Calculated properties

Crystal	Symmetry	System	Functional	Remark	Result
one Cl atom replacing one O atom in amorphous In-Zn oxide (In:Zn atomic ratio 5:1)	-	E_F = E_C, with ½Cl2 and ½O2 as reference states	DD-PBE0	a learned potential made the glass; not checked against measurements; some sites trap no further electrons	standard deviation over sites of the formation energy (charge +1) 0.34 eV
BN	F-43m	O_N–O_N, charge 0, Cs symmetry, atom: the defect's O with the shorter distance to its nearest B, with 3 B as neighbours	HSE06 at r²SCAN's lattice	-	single-atom (Einstein) wavenumber (stiffest axis, with all other atoms held) 865 cm-1